Simulation summary

formula, space group, functional, result
CeScSi-type GdTiGe, -, r2SCAN, closest Ti–Ge contact distance 2.76 Å; closest Gd–Ge contact distance 3.01 Å
tetragonal MgNiSi, I4/mmm, r2SCAN, closest Ni–Si contact distance 2.34 Å; closest Mg–Ni contact distance 2.69 Å